Within DFT (r2SCAN), N on O's site in amorphous InGaZnO4 (cooled at 3 K/ps) (charge 0, with N bonded to In at 2.10 Å, In at 2.13 Å, In at 2.14 Å) (remark: a learned potential made the glass) is found to have a Bader charge of that N of -1.10 e.